{"formula": "adsorbed GeH4 on bare Pd(111)", "case": "coverage 0.95 per nm², reacted: split into GeH (on Pd) and 3 × H (on Pd), 3 Ge-H bonds opened", "xc": "vdW-DF2", "shortest Ge-Pd bond length between adsorbate and surface [Å]": 2.42}